According to r2SCAN, the (103) surface of LiCa2FeN2 [P42/mnm] (remark: perhaps lowered by a distortion) has a surface energy of 1.18 J/m². At the r2SCAN level, Ho2Pd2Pb [P4/mbm, No. 127] shows a bulk modulus of 94 GPa. According to RPBE, the (001) surface of ZrSe2S [P21/m] has an adsorption energy of H by RPBE of 0.78 eV. At the PBEsol level, ScHf2N3 [P-3m1, No. 164] shows a surface energy of the lowest termination of the easiest face of 1.65 J/m² and a work function of the lowest termination of the easiest face of 2.21 eV. According to r2SCAN, Pb2Te3O8 [Cmcm, No. 63] has a density of 6.94 g/cm³, an energy above competing phases of -15 meV/atom and a cohesive energy of 3.90 eV/atom. As measured, it has a density of 7.03 g/cm³ (orthorhombic, single crystal). According to HSE06, CaP [P-62m, No. 189] has a theoretical least direct gap of 1.74 eV. According to a hydrogen-like model (on r2SCAN+rVV10's band mass), the point defect Na(i) in AgHg2AlSe4 [I-42m, No. 121] (remark: a hydrogen-like estimate) has a defect's donor level, below the conduction-band bottom of 0.00 eV and a defect's deepest level, from the nearer band edge of 0.00 eV. At the RPBE level, the CaTmIn6(001) surface [P4/mmm, No. 123] shows an adsorption energy of H by RPBE of 0.12 eV.